DFT results

[DFT (r2SCAN)] Hf3 N4 Sc1 in Cmmm: highest zone-centre vibrational wavenumber excluding the longitudinal-optical (LO) shift = 544 cm⁻¹, wavenumber of the softest optical phonon = 120 cm⁻¹, Sc vibrational wavenumber (in phase with its own images) = 268 cm⁻¹
[DFT (r2SCAN)] Mg2 P1 Pd6 in Immm: mean interband contribution to Im ε between 800 and 2500 nm = 41.7, average 700–1350 nm optical absorption per particle volume for a small spherical nanoparticle in water = 5.1 μm² per μm³, average 400–700 nm optical absorption per particle volume for a small spherical nanoparticle in water = 23.5 μm² per μm³
[DFT (r2SCAN)] Cd2SnGeN4 in Pmn21: density = 6.86 g/cm³, formation energy with respect to competing phases = 94 meV atom⁻¹, cohesive energy of the solid = 3.52 eV per atom
[DFT (r2SCAN)] wurtzite-stannite Cu2CdSiSe4: r2SCAN λep at a hole doping of 0.1 h⁺/atom = 0.30, logarithmic average phonon frequency ω_log at 0.1 holes per atom in r2SCAN = 9.9 meV, anisotropic Tc at a doping of 0.1 holes per atom (r2SCAN) = 0.0 K, r2SCAN-calculated critical temperature for superconductivity at a hole doping level of 0.1 per atom = 0.0 K
[perturbation theory (r2SCAN)] Ga2AlTe3 in C2/m, temperature: 600, bands: hse06, carriers: holes, doping: 19: ε∞ (AMSET input) = 7.3
[r2SCAN+rVV10] Ag2 Cs2 F5 in P4/mmm: mean atomic volume = 19.1 Å3/atom
[DFT (r2SCAN)] (310) Pd5 Se4 surface in I4/m (remark: perhaps lowered by a distortion): surface energy = 0.41 J/m^2
[DFT (r2SCAN)] Mg1 O3 Se1 in R-3: ΔHf = -1.77 eV per atom [measured: Mg1 O3 Se1 (amorphous): formation enthalpy = -892.22 kJ/mol (298 K)]